First-principles data

* monoclinic ZrO2 (P21/c), La on Zr's site, charge +2, spin 3/2, about C1 symmetry, nucleus: Zr with 7 O at 2.03 to 2.33 Å, 5.72 Å from the atom with the most spin: DD-PBE0 on HSE06 geometries (remark: a lower, rearranged state exists) quadrupole interaction constant eQV_zz/h for zirconium-91 25.6 MHz, Voronoi spin population of the atom 0.006 electrons